Computed values

PBE0-D3(BJ) gives the gas-phase reaction Hf(NMe2)3(NSi2H6) → Hf(NMe2)3 + NSi2H6 (NSi2H6: disilylamido) a Hf-N bond distance to the departing ligand in the reactant complex of 2.088 Å, a total Mayer-Wiberg bond order to the leaving ligand of 0.78, a relaxed force constant of the bond that breaks of 226 N/m, a total Bader charge of the departing ligand in the reactant complex of -0.69 e and an electronic dissociation energy with fragments kept at their geometries in the reactant of 508 kJ mol⁻¹. PBE0-D3(BJ) gives the gas-phase reaction Hf(NMe2)3(OH) → Hf(NMe2)2(OH) + NMe2 a Hf-N bond distance to the departing ligand in the reactant complex of 2.032 Å, a total Mayer-Wiberg bond order to the leaving ligand of 0.96, a relaxed force constant of the bond that breaks of 303 N/m, a total Bader charge of the departing ligand in the reactant complex of -0.60 e and an electronic dissociation energy with fragments kept at their geometries in the reactant of 402 kJ mol⁻¹. PBE0-D3(BJ) predicts that the gas-phase reaction HfCp2(NEtMe)2 → HfCp2(NEtMe) + NEtMe has a Hf-N bond distance to the departing ligand in the reactant complex of 2.077 Å, a total Mayer-Wiberg bond order to the leaving ligand of 0.93, a relaxed force constant of the bond that breaks of 250 N/m, a total Bader charge of the departing ligand in the reactant complex of -0.60 e and an electronic dissociation energy with fragments kept at their geometries in the reactant of 364 kJ mol⁻¹. PBE0-D3(BJ) gives the gas-phase reaction Hf(NH2)3(NMe2) → Hf(NH2)2(NMe2) + NH2 (remark: a structure keeps a stray imaginary mode) a Hf-N bond distance to the departing ligand in the reactant complex of 2.041 Å, a total Mayer-Wiberg bond order to the leaving ligand of 1.00, a relaxed force constant of the bond that breaks of 299 N/m, a total Bader charge of the departing ligand in the reactant complex of -0.64 e and an electronic dissociation energy with fragments kept at their geometries in the reactant of 459 kJ mol⁻¹.